Calculated properties

Crystal & Space group & Theory & Volume [Å³ per atom] \\
\hline
Ga4Sb2AsP & P-42m & PET-OMat-S (machine-learned potential) & 26.1 \\